Q: What does r2SCAN+rVV10 give for atomic H adsorbed on TiN(111), with a full layer of NH in the places of the next N (adsorbate loading of 1.08 per nm²) (remark: an idealized termination)?
A: The shortest bond from adsorbate H to surface N is 1.02 Å.